First-principles data

Q: What does r²SCAN on HSE06 geometries give for Cu in an interstitial position adjacent to Ge incorporated on the Si sublattice in α-quartz silicon dioxide (charge +2, spin 1/2, about C1 symmetry, nucleus: O with 2 Si at 1.63 to 1.66 Å, 2.46 Å from the atom with the most spin) (remark: in a test radical the isotropic part was over 25% off the all-electron value)?
A: The Fermi contact hyperfine coupling a$_{iso}$ of ¹⁷O is -13.0 MHz and the A$_{dip}$(¹⁷O) (A∥ = A$_{iso}$ + 2A_dip) is -3.71 MHz.